With GFN1-xTB (tight binding), we obtain for Pb2SeTe (R-3m) (+2% biaxial strain in the (0001) plane, other dimensions held) a min. optical phonon freq. at Γ (imag. as negative) of -72.29 1/cm.

Calculations on Sr$_{2}$TiNbO$_{6}$ (No. 123) with SevenNet-l3i5 (machine-learned potential) yield a min. optical phonon freq. at Γ (imag. as negative) of -71.83 1/cm.

With MACE-MPA-0 (machine-learned potential), we obtain for 2H-Si$_{0.5}$Ge$_{0.5}$ (ε$_{biax}$ = +3.6% in the (0001) plane) a min. optical phonon freq. at Γ (imag. as negative) of 91.01 1/cm.

With SevenNet-0 (machine-learned potential), we obtain for ordered MgHf$_{0.5}$Zr$_{0.5}$O$_{3}$ (No. 87) a min. optical phonon freq. at Γ (imag. as negative) of -280.7 1/cm.

Calculations on Na6SbBi (P-6m2) with PET-MAD-S 1.6 (machine-learned potential) yield a min. optical phonon freq. at Γ (imag. as negative) of 35.77 1/cm.

With SevenNet-l3i5 (machine-learned potential), we obtain for CoPt3Cu3 (Imm2) a min. optical phonon freq. at Γ (imag. as negative) of 34.31 1/cm.

With LDA, we obtain for ordered CuSe$_{0.5}$Te$_{0.5}$ (No. 187) (uniaxial strain ∥ [0001]: +1.6%) a min. optical phonon freq. at Γ (imag. as negative) of 98.81 1/cm.

Calculations on Cd$_{6}$Se$_{5}$Te (No. 146) with PET-OMAD-S (machine-learned potential) yield a min. optical phonon freq. at Γ (imag. as negative) of 30.86 1/cm.

With PET-OMat-S (machine-learned potential), we obtain for SrAg$_{4}$PSb (No. 160) a min. optical phonon freq. at Γ (imag. as negative) of 26.17 1/cm.

Calculations on ScTaP$_{2}$Cl$_{2}$ (No. 166) with PET-OMat-S (machine-learned potential) yield a min. optical phonon freq. at Γ (imag. as negative) of -117.4 1/cm.

With PET-OMat-S (machine-learned potential), we obtain for tetragonal strontium titanate (+1.5% (001) biaxial strain, out-of-plane dimension fixed) a min. optical phonon freq. at Γ (imag. as negative) of -203.2 1/cm.

Calculations on ZnO (F-43m) (+3% biaxial strain in the (111) plane) with rigid-ion Morse (force field) yield a min. optical phonon freq. at Γ (imag. as negative) of 425.3 1/cm.

With SevenNet-0 (machine-learned potential), we obtain for lanthanum tantalate (No. 115) a min. optical phonon freq. at Γ (imag. as negative) of -156.8 1/cm.

With CHGNet 0.3.0 (machine-learned potential), we obtain for ordered Hf$_{0.5}$Ti$_{0.5}$O$_{2}$ (No. 115) a min. optical phonon freq. at Γ (imag. as negative) of -109.5 1/cm.

Calculations on ScCu$_{2}$InO$_{4}$ (No. 164) (ε$_{biax}$ = +2% in the (0001) plane) with r2SCAN yield a min. optical phonon freq. at Γ (imag. as negative) of 42.84 1/cm.

With GFN1-xTB (tight binding), we obtain for In3PAs2 (Imm2) a min. optical phonon freq. at Γ (imag. as negative) of 26.44 1/cm.

With SevenNet-0 (machine-learned potential), we obtain for ordered Ca$_{0.5}$Sr$_{0.5}$RuO$_{3}$ (No. 44) a min. optical phonon freq. at Γ (imag. as negative) of 43.25 1/cm.

With PBE, we obtain for ordered InP$_{0.25}$Sb$_{0.75}$ (No. 25) a min. optical phonon freq. at Γ (imag. as negative) of 39.43 1/cm.

Calculations on GeSi$_{2}$ (No. 12) (+3.6% uniaxial deformation along [100], cell otherwise fixed) with Tersoff (force field) yield a min. optical phonon freq. at Γ (imag. as negative) of 152.6 1/cm.

Calculations on fluorite-type CoSi2 (Fm-3m) (-2.25% biaxial strain in the (110) plane, other dimensions held) with PBEsol yield a min. optical phonon freq. at Γ (imag. as negative) of 362.1 1/cm.

Calculations on ordered Mg$_{0.5}$Zn$_{0.5}$O (No. 166) (ε$_{biax}$ = +1.5% in the (0001) plane) with PET-OMat-S (machine-learned potential) yield a min. optical phonon freq. at Γ (imag. as negative) of 149.0 1/cm.

With PBEsol, we obtain for YScN$_{2}$ (No. 123) (uniaxial strain ∥ [110]: +2%) a min. optical phonon freq. at Γ (imag. as negative) of -178.0 1/cm.

Calculations on BaNbPO2 (P4/mmm) with MACE-MPA-0 (machine-learned potential) yield a min. optical phonon freq. at Γ (imag. as negative) of -276.8 1/cm.

With PET-OMat-S+D3(BJ) (machine-learned potential), we obtain for tin nitride (No. 220) a min. optical phonon freq. at Γ (imag. as negative) of 69.08 1/cm.

With SevenNet-l3i5 (machine-learned potential), we obtain for Hf3NbS8 (I-42m) a min. optical phonon freq. at Γ (imag. as negative) of 17.79 1/cm.

Calculations on ScBN2 (P3m1) with PET-OMAD-S (machine-learned potential) yield a min. optical phonon freq. at Γ (imag. as negative) of 104.0 1/cm.

With LDA, we obtain for a freestanding sheet of ordered Sn$_{0.5}$Ge$_{0.5}$Se (+2% uniaxial strain along the shortest lattice vector) a min. optical phonon freq. at Γ (imag. as negative) of 49.45 1/cm.

With PET-OMAD-S (machine-learned potential), we obtain for NbSiC$_{2}$ (No. 156) a min. optical phonon freq. at Γ (imag. as negative) of 50.60 1/cm.

Calculations on ordered Hf$_{0.5}$Zr$_{0.5}$Se$_{2}$ (No. 12) (ε$_{biax}$ = +1.5% in the (100) plane) with PET-OMat-S+D3(BJ) (machine-learned potential) yield a min. optical phonon freq. at Γ (imag. as negative) of 60.45 1/cm.

Calculations on erbium niobate (No. 119) with SevenNet-l3i5 (machine-learned potential) yield a min. optical phonon freq. at Γ (imag. as negative) of -152.3 1/cm.

With PBEsol, we obtain for ordered Ge$_{0.375}$Si$_{0.625}$ (No. 25) a min. optical phonon freq. at Γ (imag. as negative) of 92.13 1/cm.

Calculations on Tl$_{2}$AuCuO$_{2}$ (No. 12) with r2SCAN yield a min. optical phonon freq. at Γ (imag. as negative) of 43.87 1/cm.